Computed values

VASP (PBE, rigid bands) predicts that H|Si3|H at −1% strain with 15×10¹² holes per cm² has an energy-gap Stark shift of -14 meV, a gate voltage of -1.28 V and a gate-stack CET of 1.74 nm.
HSE (33% exact exchange) predicts that a crystal of SnS grown at anion share 1 and a temperature of 700 °C, with sodium doping of 10^20.22 per cm³ has an acceptor ionisation energy of 0.00140 eV.
r²SCAN gives ThAgAu2 intermetallic (space group Pmmn, orthorhombic) a mass density of 13.98 g cm⁻³, a cohesive energy of 4.48 eV per atom and an electronic DOS g(EF) of 0.567 per eV per atom.
RPBE gives the (110) facet of actinium rhodium silicide AcRhSi (space group P2_13, cubic) a RPBE molecular adsorption energy of N2 of -0.38 eV.
r²SCAN gives the calcium vanadium oxide Ca3V2O8 (space group C2/m, monoclinic) a cell volume per atom of 13 A^3/atom.
r2SCAN+U gives CrO3 (space group Ama2) a mass density of 2.82 g cm⁻³ and an energy above the lowest-energy combination of other phases of 64 meV per atom. As measured, CrO3 (Ama2) has a density of 2.8 g/cm³.
the study of doping limits (r2SCAN+rVV10, against HSE06's band edges) predicts that Ga4SbAs3 (space group I-42m, tetragonal) has a p-type doping limit above the VBM of -0.87 eV and an n-type Fermi-level limit below EC of -0.34 eV.
r2SCAN+rVV10 predicts that a chalcopyrite-type ZnSiP2(110) slab has an ionisation energy I at the semilocal level of 5.65 eV and a semilocal EA of 4.12 eV.
a learned potential, harmonic, on a structure that the potential relaxed and DFT didn't gives the rubidium potassium niobium nitride RbKNb2N4 (space group Pbca, orthorhombic) a MLIP-predicted lowest ω_opt(Γ) (< 0 if imaginary) of 43 1/cm, an ω_max(Γ) (MLIP, no LO-TO splitting) of 996 1/cm, a phonon ω_min over cell-doubling q (ML potential, < 0 if imaginary) of 28 1/cm, a largest imaginary phonon frequency from a machine-learning potential (given as negative, 0 if none) of 0 1/cm, a MLIP-predicted mean phonon wavenumber of 323 1/cm and an upper edge divided by lower edge of the lowest-frequency gap in the phonon spectrum computed with a machine-learning force field (1 without a gap) of 1.14.
HSE (33% exact exchange) defect energies in mass-action equations gives ZnO, doped with 10^20 cm⁻³ Li, grown at 1300 °C with anion share 1 an electronic chemical potential μe at T = 300 K of 0.534 eV, a log₁₀(solubility/cm⁻³) of 20.74 and a supersaturation expressed as a chemical potential difference of -0.139 eV.
r²SCAN predicts that PbPaF7 (space group P21/m) has a mass density of 7.01 g cm⁻³, an energy above the lowest-energy combination of other phases of -65 meV per atom and a cohesive energy of 5.28 eV per atom.
GGA-PBE predicts that the (10-10) facet of gold vanadium sulfide AuVS2 (space group P-6m2, hexagonal) has a surface energy γ of 1.0 J m-2.
VASP (PBEsol with hybrid band edges) gives a crystal of WS2 grown at anion share 0.5 and a temperature of 1100 °C, with niobium doping of 10^20.7 per cm³ a log₁₀(p/cm⁻³) of 20.70 and a log₁₀(solubility/cm⁻³) of 20.40.
HSE (33% exact exchange) with Kumagai-Oba correction gives AlSb, doped with 10^18.6 cm⁻³ Zn, grown at 600 °C with anion share 0.55 an acceptor ionisation energy of 0.0337 eV.
r2SCAN+rVV10 predicts that Rh2Ru2Te3I2 (space group R3m, rhombohedral) has an E_form of -0.2 eV per atom.
VASP (PBE, half hole) gives H3CO–Si–NH–Si–Cl dimers at +1.5% strain an O(1s) core-electron binding energy shift of -0.40 eV and a Si 2p XPS shift of the right-hand atom of 1.29 eV.